Simulation summary

LuMnO3 (lutetium manganite) (Pnma, No. 62) by r2SCAN+U => magnetic moment 0.80 μB/atom
Na3MgNbO5 (P-1, No. 2) by HSE06 => computed band-gap energy 5.49 eV
SrAg2SnSe4 (Ama2, No. 40) by HSEsol => computed band-gap energy 1.40 eV
1T-Lu2CCl2 by r2SCAN+rVV10 => formation energy from the elements -1.88 eV/atom
USbN (P4/nmm) by r2SCAN (remark: the magnetic order is undecided) => largest atomic magnetic moment 1.60 Bohr magnetons, volume magnetization μ0M 0.00 T, magnitude of the spin polarization at the Fermi level 0.0 %, energy of the lowest non-ferromagnetic order relative to the ferromagnetic state -2 meV per magnetic atom
SbSI (R3) by r2SCAN => magnetic moment 0.00 μB/atom
CsRb4AuSn4 (I-4, No. 82), temperature: 300, doping: 20 by r2SCAN => Nv*K* for holes (p = 10²⁰ cm⁻³, T = 300 K) 2.6, p-type power factor maximised over carrier concentration at 300 K for a 10 fs scattering time 12.4 μW/(cm K²), doping-optimized p-type power factor along the most favorable axis at 300 K for a 10 fs scattering time 34.6 μW/(cm K²), thermoelectric power factor (PF) anisotropy ratio, best/worst axis, with hole doping optimised for the best axis (T = 300 K) 25.3
SrAlBO4 (I-4, No. 82) by HSE06 => computed band-gap energy 6.39 eV
Ba2SbCl (P2_1/c, No. 14) by r2SCAN+rVV10 => magnetic moment 0.00 μB/atom
RbC3F (R-3m) by r2SCAN+rVV10 => magnetic moment 0.00 μB/atom
Li3Lu3As4 (R-3m, No. 166) by r2SCAN => theoretical density 7.32 g cm⁻³, signed distance to the hull of all other phases (positive above) 10 meV per atom, cohesive energy Ec 4.25 eV/atom, DOS(EF) 0.04 per eV per atom
NbO(AsO4) (P4/n) by r2SCAN => magnetic moment 0.00 μB/atom